Nb16Mo8Cr8H (space group #38), spin-restricted
functional: r2SCAN meta-GGA
formation energy: 0.11 eV atom⁻¹

Sc3AgGa2 (space group #164)
functional: r2SCAN meta-GGA
formation energy: -0.54 eV atom⁻¹

Nd5AlSe4 (space group #87)
functional: r²SCAN+rVV10
formation energy: -1.80 eV atom⁻¹

cubic BaZrO3 (space group Pm-3m)
functional: r2SCAN meta-GGA
formation energy: -3.60 eV atom⁻¹
lab value: formation enthalpy = -423.2 kcal/mol (298 K)

Sb3PTe6 (space group #11)
functional: HSE06+D3
formation energy: 0.01 eV atom⁻¹

LaNd63 (space group Fm-3m)
functional: r2SCAN meta-GGA
formation energy: 0.01 eV atom⁻¹

TbCuAsO (space group #129)
functional: HSE06 hybrid DFT
formation energy: -1.80 eV atom⁻¹

YHf2In4 (space group I4/mmm)
functional: r²SCAN+rVV10
formation energy: -0.40 eV atom⁻¹